compound & symmetry & case & functional & remark & result \\
\hline
double perovskite Ba$_{2}$NiWO$_{6}$(111) surface & - & - & HSE06, as a correction to r²SCAN+U+rVV10 & about 1.5 eV more on a face of like energy & IP_HSE06 5.49 eV; EA (HSE06, most stable surface) 0.96 eV \\
As$_{4}$Se$_{4}$(010) surface & P2$_{1}$/c, #14 & - & HSE06, as a correction to r²SCAN+rVV10 & - & IP_HSE06 5.44 eV; EA (HSE06, most stable surface) 3.94 eV \\
Ga2SnTe & I-42d & (110) surface & HSE06, as a correction to r²SCAN+rVV10 & - & IP_HSE06 4.68 eV; EA (HSE06, most stable surface) 3.80 eV \\
BaMg2P2 & P-3m1 & (11-20) surface, against: water & HSE06, as a correction to r²SCAN+rVV10 & - & IP_HSE06 4.38 eV; HSE06 electron affinity 2.59 eV \\
NaAlMo$_{2}$O$_{8}$(001) surface & C2/c, #15 & - & HSE06, as a correction to r²SCAN+rVV10 & - & IP_HSE06 7.87 eV; HSE06 electron affinity 2.55 eV \\
Li3VO4 & Pmn21 & (010) surface & HSE06, as a correction to r²SCAN+rVV10 & - & IP_HSE06 7.48 eV; EA (HSE06, most stable surface) 1.74 eV \\